Calculated properties

Interstitial K in 1T-HfS2 (P-3m1) was studied in DD-RSH-CAM, where its distance from the K atom to its nearest neighbour, S (charge +1) equals 2.76 Å.
Within HSE06, a potassium-on-zinc substitution in ordered ZnSe$_{0.25}$S$_{0.75}$ (P$\bar{4}$3m, #215) (an ordered alloy) is found to have a distance from the K atom to its nearest neighbour, S (charge +1) of 2.74 Å, a displacement of the K atom from the lattice site (charge +1) of 1.63 Å, a distance from the K atom to its nearest neighbour, S (charge 0) of 2.78 Å, a displacement of the K atom from the lattice site (charge 0) of 0.34 Å, a distance from the K atom to its nearest neighbour, S (charge -1) of 2.76 Å and a displacement of the K atom from the lattice site (charge -1) of 0.34 Å.